C migration by the interstitial mechanism in ZrB2 [P6/mmm] (on the way C takes a site of B and pushes that atom out) was studied in r2SCAN (remark: not checked against measurements), where its migration barrier for diffusion in three dimensions (without zero-point energy) equals 2.53 eV and its migration barrier for diffusion in three dimensions (with zero-point energy) equals 2.47 eV.